First-principles data

[r²SCAN+rVV10] Y4Rh3PtSbTe3 (#160), (10-11)-oriented surface (remark: may be polar): surface energy σ = 1.28 J/m^2